When a single Ru adatom on Mo(110) with Cu in a quarter of its top layer is calculated with transition-state theory on PBEsol with r²SCAN+rVV10's prefactor (remark: not checked against measurements; the added element's arrangement is assumed), the Γ$_{hop}$ per path in the easiest direction at 25 °C is 1.2e-05 s⁻¹, the Γ$_{hop}$ per path in the easiest direction at 100 °C is 0.034 s⁻¹, the Γ$_{hop}$ per path in the easiest direction at 250 °C is 290 s⁻¹ and the Γ$_{hop}$ per path in the easiest direction at 400 °C is 44000 s⁻¹.
We ran transition-state theory on PBEsol on a lone Pt adatom on 1.5% biaxially compressed Rh(111) (remark: not checked against measurements) and found that its Γ$_{hop}$ per path in the easiest direction at 25 °C is 8.3e+08 s⁻¹, its Γ$_{hop}$ per path in the easiest direction at 100 °C is 3.7e+09 s⁻¹, its Γ$_{hop}$ per path in the easiest direction at 250 °C is 2.1e+10 s⁻¹ and its Γ$_{hop}$ per path in the easiest direction at 400 °C is 5.4e+10 s⁻¹.
When a lone Pt adatom on 1.5% biaxially compressed Ta(110) is calculated with transition-state theory on r²SCAN+rVV10 (remark: not checked against measurements), the Γ$_{hop}$ per path in the easiest direction at 25 °C is 15 s⁻¹, the Γ$_{hop}$ per path in the easiest direction at 100 °C is 2300 s⁻¹, the Γ$_{hop}$ per path in the easiest direction at 250 °C is 720000 s⁻¹ and the Γ$_{hop}$ per path in the easiest direction at 400 °C is 1.7e+07 s⁻¹.
When a single Al adatom on Al(111) with Cu in a quarter of its top layer is calculated with transition-state theory on PBEsol with r²SCAN+rVV10's prefactor (remark: not checked against measurements; the added element's arrangement is assumed), the Γ$_{hop}$ per path in the easiest direction at 25 °C is 0.13 s⁻¹, the Γ$_{hop}$ per path in the easiest direction at 100 °C is 74 s⁻¹, the Γ$_{hop}$ per path in the easiest direction at 250 °C is 100000 s⁻¹ and the Γ$_{hop}$ per path in the easiest direction at 400 °C is 5.8e+06 s⁻¹.
When Si/1T-HfSe$_2$ monolayer (single adatom) is calculated with transition-state theory on HSE06//r²SCAN+rVV10 with r²SCAN+rVV10's prefactor (remark: the same calculation in r2SCAN+rVV10 missed its lab check on barriers; the program warned about an electronic state; may depend on the cell and k-mesh), the Γ$_{hop}$ per path in the easiest direction at 25 °C is 1100 s⁻¹, the Γ$_{hop}$ per path in the easiest direction at 100 °C is 96000 s⁻¹, the Γ$_{hop}$ per path in the easiest direction at 250 °C is 1.6e+07 s⁻¹ and the Γ$_{hop}$ per path in the easiest direction at 400 °C is 2.8e+08 s⁻¹.
When a single Ge adatom on bare AlN(10-10) is calculated with transition-state theory on r²SCAN+rVV10 (remark: this method missed its lab check on barriers; assumes that the spin changes freely along the path), the Γ$_{hop}$ per path in the easiest direction at 25 °C is 5.8e+09 s⁻¹, the Γ$_{hop}$ per path in the easiest direction at 100 °C is 2e+10 s⁻¹ and the Γ$_{hop}$ per path in the easiest direction at 250 °C is 8.1e+10 s⁻¹.
When a Mn monomer on bare ZrN(100) is calculated with transition-state theory on r²SCAN+rVV10 (remark: this method missed its lab check on barriers; the program warned about an electronic state), the Γ$_{hop}$ per path in the easiest direction at 25 °C is 150 s⁻¹, the Γ$_{hop}$ per path in the easiest direction at 100 °C is 19000 s⁻¹, the Γ$_{hop}$ per path in the easiest direction at 250 °C is 4.8e+06 s⁻¹ and the Γ$_{hop}$ per path in the easiest direction at 400 °C is 1e+08 s⁻¹.
When Pd/1T-PtS$_2$ monolayer (single adatom) is calculated with transition-state theory on PBEsol with r²SCAN+rVV10's prefactor (remark: the same calculation in r2SCAN+rVV10 missed its lab check on barriers; only a scale, as the barrier is under 3 kT), the Γ$_{hop}$ per path in the easiest direction at 250 °C is 8.7e+10 s⁻¹ and the Γ$_{hop}$ per path in the easiest direction at 400 °C is 1.5e+11 s⁻¹.
We ran transition-state theory on r²SCAN+rVV10 on a single Si adatom on Re(0001) (remark: this method missed its lab check on barriers) and found that its Γ$_{hop}$ per path in the easiest direction at 25 °C is 1.8e+08 s⁻¹, its Γ$_{hop}$ per path in the easiest direction at 100 °C is 1.4e+09 s⁻¹, its Γ$_{hop}$ per path in the easiest direction at 250 °C is 1.4e+10 s⁻¹ and its Γ$_{hop}$ per path in the easiest direction at 400 °C is 4.8e+10 s⁻¹.
When an isolated P adatom on Ag(111) is calculated with transition-state theory on r²SCAN+rVV10 (remark: this method missed its lab check on barriers), the Γ$_{hop}$ per path in the easiest direction at 25 °C is 3.1e+10 s⁻¹ and the Γ$_{hop}$ per path in the easiest direction at 100 °C is 8.4e+10 s⁻¹.
We ran transition-state theory on RPBE with r²SCAN+rVV10's prefactor on one Co atom adsorbed on two Ru monolayers grown pseudomorphically on Ir(111) (remark: not checked against measurements; the added element's arrangement is assumed) and found that its Γ$_{hop}$ per path in the easiest direction at 25 °C is 5.4e+07 s⁻¹, its Γ$_{hop}$ per path in the easiest direction at 100 °C is 4.9e+08 s⁻¹, its Γ$_{hop}$ per path in the easiest direction at 250 °C is 6.1e+09 s⁻¹ and its Γ$_{hop}$ per path in the easiest direction at 400 °C is 2.5e+10 s⁻¹.
When a single Mn adatom on bare RuAl(110) is calculated with transition-state theory on RPBE with rev-vdW-DF2's prefactor (remark: the same calculation in r2SCAN+rVV10 missed its lab check on barriers), the Γ$_{hop}$ per path in the easiest direction at 25 °C is 280 s⁻¹, the Γ$_{hop}$ per path in the easiest direction at 100 °C is 32000 s⁻¹, the Γ$_{hop}$ per path in the easiest direction at 250 °C is 7.4e+06 s⁻¹ and the Γ$_{hop}$ per path in the easiest direction at 400 °C is 1.5e+08 s⁻¹.
When an isolated Mn adatom on Cu(110) is calculated with transition-state theory on PBEsol with r²SCAN+rVV10's prefactor (remark: the same calculation in r2SCAN+rVV10 missed its lab check on barriers), the Γ$_{hop}$ per path in the easiest direction at 25 °C is 3.2e+09 s⁻¹, the Γ$_{hop}$ per path in the easiest direction at 100 °C is 1.1e+10 s⁻¹ and the Γ$_{hop}$ per path in the easiest direction at 250 °C is 5e+10 s⁻¹.
When an isolated Ti atom adsorbed on diamond(111) capped by a full monolayer of H, one per top C atom is calculated with transition-state theory on PBEsol (remark: the same calculation in r2SCAN+rVV10 missed its lab check on barriers; a barrier under about 0.01 eV isn't resolved; the prefactor is assumed, and may be tenfold off; only a scale, as the barrier is under 3 kT), the Γ$_{hop}$ per path in the easiest direction at 25 °C is 5.7e+12 s⁻¹, the Γ$_{hop}$ per path in the easiest direction at 100 °C is 7.3e+12 s⁻¹, the Γ$_{hop}$ per path in the easiest direction at 250 °C is 1e+13 s⁻¹ and the Γ$_{hop}$ per path in the easiest direction at 400 °C is 1.4e+13 s⁻¹.
We ran transition-state theory on rev-vdW-DF2 on Sb/1T-ZrS$_2$ monolayer (single adatom) (remark: the same calculation in r2SCAN+rVV10 missed its lab check on barriers; assumes that the spin changes freely along the path; the prefactor is assumed, and may be tenfold off) and found that its Γ$_{hop}$ per path in the easiest direction at 25 °C is 1.1e+07 s⁻¹, its Γ$_{hop}$ per path in the easiest direction at 100 °C is 2e+08 s⁻¹, its Γ$_{hop}$ per path in the easiest direction at 250 °C is 5.8e+09 s⁻¹ and its Γ$_{hop}$ per path in the easiest direction at 400 °C is 4e+10 s⁻¹.
When a single Hf adatom on TiN(111) with 1 ML of O occupying the sites of the next N layer is calculated with transition-state theory on RPBE (remark: the same calculation in r2SCAN+rVV10 missed its lab check on barriers; an idealized termination; the prefactor is assumed, and may be tenfold off), the Γ$_{hop}$ per path in the easiest direction at 25 °C is 2.4e-07 s⁻¹, the Γ$_{hop}$ per path in the easiest direction at 100 °C is 0.0024 s⁻¹, the Γ$_{hop}$ per path in the easiest direction at 250 °C is 95 s⁻¹ and the Γ$_{hop}$ per path in the easiest direction at 400 °C is 36000 s⁻¹.